Computed values

When Cr at the (11-21)[1-100] symmetric tilt grain boundary of hcp Ru (areal solute density 1/0.84 nm⁻²) is calculated with PBEsol (remark: only its sign in r2SCAN was checked against measurements), the effect of solute on work of separation, per solute atom, Rice-Wang (positive = cohesion-enhancing, negative = embrittling), ground-state solute site on either fracture surface is 0.10 eV. We ran RPBE on interstitial O at the Σ7 (21-30) twin boundary in WC-type TaN (one solute atom per 0.90 nm²) (remark: not checked against measurements; the cut leaves faces that lie above the crystal's plain ones) and found that its effect of solute on work of separation, per solute atom, Rice-Wang (positive = cohesion-enhancing, negative = embrittling), ground-state solute site on either fracture surface is -2.16 eV. We ran r2SCAN on Hf at the coincidence interface of Rh(111) with Ti-terminated TiN(111) (one solute atom per 1.00 nm², matched at 16:13 surface cells, rotated by 13.9°, TiN strained by -0.4% and -0.4%) (remark: this method missed its lab check; an idealized interface, with no sites tried inside the TiN; the conductor would break within itself first) and found that its change in ideal work of separation per segregant atom, Rice-Wang thermodynamic model, segregant on the TiN fracture surface (negative if embrittling) is 3.74 eV and its solute-induced change in the work of separation per unit area, with the solute left on the TiN fracture surface is 0.60 J m-2. When Sn at the coincidence interface of Cu(111) with W(110) (one solute atom per 1.11 nm², matched at 10:8 surface cells, rotated by 5.3°, W strained by -0.3% and -2.3%) is calculated with RPBE (remark: the same calculation in r2SCAN missed its lab check; an idealized interface, with no sites tried inside the W; the conductor would break within itself first), the effect of solute on work of separation, per solute atom, Rice-Wang (positive = cohesion-enhancing, negative = embrittling), W-side fracture surface carrying the solute is -1.21 eV. We ran RPBE on S-segregated Ru(0001)/TaN(0001) coincidence interface, with TaN in the WC prototype and Ta-terminated (one solute per 1.01 nm² of interface, lattice-matched at 16:13 surface cells with a 13.9° twist, mismatch strain of 2.2% and 2.2% taken up by TaN) (remark: the same calculation in r2SCAN missed its lab check; an idealized interface, with no sites tried inside the TaN; the conductor would break within itself first) and found that its effect of solute on work of separation, per solute atom, Rice-Wang (positive = cohesion-enhancing, negative = embrittling), Ru-side fracture surface carrying the solute is -2.91 eV. When Ti at the coincidence interface of Rh(111) with β-Si3N4(0001) (one solute atom per 1.56 nm², matched at 25:3 surface cells, rotated by 30°, Si3N4 strained by 2% and 2%) is calculated with RPBE (remark: the same calculation in r2SCAN missed its lab check; an idealized interface, with no sites tried inside the Si3N4; the fracture surfaces are metastable; includes a transfer of charge that parted faces wouldn't have), the change in ideal work of separation per segregant atom, Rice-Wang thermodynamic model, segregant on the Si3N4 fracture surface (negative if embrittling) is 2.10 eV. We ran PBEsol on Bi at the Σ17 (530)[001] symmetric tilt boundary in bcc Mo (areal solute density 1/0.87 nm⁻²) (remark: only its sign in r2SCAN was checked against measurements) and found that its effect of solute on work of separation, per solute atom, Rice-Wang (positive = cohesion-enhancing, negative = embrittling), ground-state solute site on either fracture surface is -3.22 eV. When interstitial C at the coincidence interface of tetragonal MoSi2(110) with O-terminated α-quartz SiO2(0001) (one solute per 1.59 nm² of interface, lattice-matched at 9:7 surface cells with a 19° twist, mismatch strain of 4.4% and 4% taken up by SiO2) is calculated with r2SCAN (remark: this method missed its lab check; an idealized interface, with no sites tried inside the SiO2; the partner has distorted; the conductor would break within itself first; the fracture surfaces are metastable; the bare oxygen-rich face may have a lower form), the change in ideal work of separation per segregant atom, Rice-Wang thermodynamic model, segregant on the MoSi2 fracture surface (negative if embrittling) is -0.04 eV and the solute-induced change in the work of separation per unit area, with the solute left on the MoSi2 fracture surface is 0.00 J m-2. When substitutional B on an Si site at the coincidence interface between tetragonal MoSi2(110) and N-terminated hexagonal wurtzite AlN(000-1) (one solute per 0.71 nm² of interface, lattice-matched at 4:9 surface cells with a 0.1° twist, mismatch strain of -2.8% and -3.1% taken up by AlN) is calculated with r2SCAN (remark: this method missed its lab check; an idealized interface, with no sites tried inside the AlN; the fracture surfaces are metastable; the conductor would break within itself first), the change in ideal work of separation per segregant atom, Rice-Wang thermodynamic model, segregant on the MoSi2 fracture surface (negative if embrittling) is -0.78 eV and the solute-induced change in the work of separation per unit area, with the solute left on the MoSi2 fracture surface is -0.18 J m-2. When Mo-for-Ti substitution at the (113) twin interface in TiSi2 with the C54 structure (1 solute atom per 0.72 nm², axes chosen with a < b < c) is calculated with PBEsol (remark: not checked against measurements; the fracture surfaces are metastable), the solute-induced change in the work of separation per solute atom in the Rice-Wang model, solute staying where cleavage leaves it (negative = embrittling) is 0.37 eV. When In segregated to the coincidence interface between Mo(110) and TiN(001) (one solute per 0.84 nm² of interface, lattice-matched at 12:10 surface cells with a 26.2° twist, mismatch strain of -1.9% and -4.1% taken up by TiN) is calculated with RPBE (remark: the same calculation in r2SCAN missed its lab check; an idealized interface, with no sites tried inside the TiN; the fracture surfaces are metastable), the effect of solute on work of separation, per solute atom, Rice-Wang (positive = cohesion-enhancing, negative = embrittling), Mo-side fracture surface carrying the solute is -1.97 eV. When H segregated at the Σ9 (221)[1-10] symmetric tilt grain boundary in bcc W (areal solute density 1/0.90 nm⁻²) is calculated with PBEsol (remark: only its sign in r2SCAN was checked against measurements), the solute-induced change in the work of separation per solute atom in the Rice-Wang model, solute staying where cleavage leaves it (negative = embrittling) is -0.57 eV.